At the r²SCAN level, TiPd<sub>12</sub>In<sub>3</sub> (P4/mmm) shows a real part of the dielectric function at 633 nm of -13 and an optical dielectric constant (imaginary part, 633 nm) of 33.
According to r²SCAN, La<sub>2</sub>Pd<sub>4</sub>Al<sub>3</sub>Sn (P-4m2) has a real part of the dielectric function at 633 nm of -9.7 and an optical dielectric constant (imaginary part, 633 nm) of 13.